DFT results

According to rMS-RPBEl, rhombohedral ordered MgSi0.5Ge0.5Se3 (R3) has an electron effective mass of 0.10 mₑ.

According to r2SCAN+D4, rhombohedral CaMgBiCl (R-3m) has an electron effective mass of 0.34 mₑ.

According to DFT-LDA, monoclinic Mg2CaI6 (C2/m) (remark: doubtful) has an electron effective mass of 0.68 mₑ.

At the DFT (PBEsol) level, orthorhombic Al5Bi2AsSe3 (Pmm2) shows an electron effective mass of 0.12 mₑ.

According to r2SCAN meta-GGA, cubic BaLa2Se4 (Fd-3m) has an electron effective mass of 0.64 mₑ.

According to r2SCAN meta-GGA, monoclinic Ga2Ge2O7 (C2/m) has an electron effective mass of 0.28 mₑ.

At the DFT (PBEsol) level, FrFeF6 (R-3) (remark: doubtful) shows an electron effective mass of 5.16 mₑ.

According to r2SCAN meta-GGA, monoclinic Cs2SrSn2Se4 (C2/m) has an electron effective mass of 0.36 mₑ.

At the r2SCAN+SOC level, tetragonal Ga5NAs4 (I-4) shows an electron effective mass of 0.06 mₑ.

At the HSE06+D3(BJ) level, trigonal Zr2SnSSe5 (P3m1) shows an electron effective mass of 0.42 mₑ.

According to r2SCAN meta-GGA, orthorhombic ordered Rb0.5K0.5BrF (Cmcm) has an electron effective mass of 1.23 mₑ.

At the r2SCAN meta-GGA level, Tl2MgF4 (I4/mmm) shows an electron effective mass of 0.43 mₑ.